Computed values

ωB97M-V//PBE0-D3(BJ) in PySCF gives the gas-phase reaction ZnH(SH) → Zn + H2S (remark: not checked against measurements) a reaction enthalpy at 298 K of 73.9 kJ/mol.
PW6B95-D3(BJ)//ωB97X-D3(BJ) predicts that the gas-phase insertion PtCl2(CO)2 + SiH2 → Pt(SiH2Cl)Cl(CO)2 (remark: the same calculation in ωB97M-V missed its lab check on transition metals' reaction enthalpies) has a reaction enthalpy at 298 K of -352.0 kJ/mol.
r²SCAN-D4//PBE0-D3(BJ) predicts that the gas-phase reaction PH2(tBu) + HF → PH2F + isobutane has a reaction enthalpy at 298 K of -27.0 kJ/mol.
CCSD(T)//ωB97X-D3(BJ) predicts that the gas-phase abstraction TaF5 + H → TaF4 + HF (remark: the same calculation in ωB97M-V missed its lab check on transition metals' reaction enthalpies; strong spin-orbit coupling is left out) has a reaction enthalpy at 298 K of 14.3 kJ/mol.
optB88-vdW//PBE0-D3(BJ) predicts that the gas-phase reaction PtF4 → PtF3 + F (remark: not checked against measurements; spin-orbit coupling is treated only roughly) has a reaction enthalpy at 298 K of 349.9 kJ/mol.
RPBE//PBE0-D3(BJ) predicts that the gas-phase reaction Al(N(CH3)2)2(iPr-amd) → Al(CH3CH(CH3)NC(CH2)NCH(CH3)CH3)(N(CH3)2) + HN(CH3)2 (iPr-amd: N,N'-diisopropylacetamidinate) (remark: not checked against measurements) has a reaction enthalpy at 298 K of 179.6 kJ/mol.
optB88-vdW//PBE0-D3(BJ) gives the gas-phase reaction Ta(CH3O)5 → Ta(CH3O)3(HCHO) + CH3OH (remark: not checked against measurements) a reaction enthalpy at 298 K of 189.0 kJ/mol.
ωB97M-V//PBE0-D3(BJ) predicts that the gas-phase reaction AlH2(EtCp) → AlH + cyclo[C(CH2CH3)CHCH2CHCH] (remark: this method missed its lab check) has a reaction enthalpy at 298 K of 201.1 kJ/mol.
PW6B95-D3(BJ)//ωB97X-D3(BJ) gives the gas-phase protolysis Ir(acac)(CO)2 + HCl → IrCl(CO)2 + Hacac (Hacac: acetylacetone (enol), acac: acetylacetonate) (remark: the same calculation in ωB97M-V missed its lab check on transition metals' reaction enthalpies) a reaction enthalpy at 298 K of 81.1 kJ/mol.
ωB97M-V//PBE0-D3(BJ) predicts that the gas-phase reaction vtms → Si(CH3)2(CHCH2) + CH3 (vtms: vinyltrimethylsilane, SiC5H12) has a reaction enthalpy at 298 K of 387.5 kJ/mol.
r²SCAN-D4//PBE0-D3(BJ) predicts that the gas-phase reaction MoCp2H2 → MoCp2 + H2 (remark: not checked against measurements) has a reaction enthalpy at 298 K of 114.3 kJ/mol.
r²SCAN-D4//ωB97X-D3(BJ) gives the gas-phase silylation Ir(CH2CHCHCH2)Cp + SiH4 → Ir(CH2CHCHCH2)(SiH3) + CpH (remark: not checked against measurements) a reaction enthalpy at 298 K of 188.2 kJ/mol.
r²SCAN-D4//ωB97X-D3(BJ) predicts that the abstraction reaction SiH2Cl2 + SiCl3 → SiH2Cl + SiCl4 in the gas phase has a reaction enthalpy at 298 K of 7.7 kJ/mol.
PBE0-D3(BJ) predicts that the gas-phase reaction Te(NMe2)2 → TeH(NMe2) + MeN=CH2 (remark: not checked against measurements) has a reaction enthalpy at 298 K of 79.9 kJ/mol and a reaction entropy at 298 K and 1 bar of 177 J/(mol K).
ωB97M(2)//PBE0-D3(BJ) gives the gas-phase reaction SiI3OC(CH3)(CHC(CH3)(O)) → SiI2OC(CH3)(CHC(CH3)(O)) + I a reaction enthalpy at 298 K of 141.8 kJ/mol.
r²SCAN-D4//ωB97X-D3(BJ) gives the gas-phase ligand exchange MoO2Cl2 + Al(CH3)3 → MoO2(CH3)Cl + Al(CH3)2Cl (remark: not checked against measurements) a reaction enthalpy at 298 K of -48.0 kJ/mol.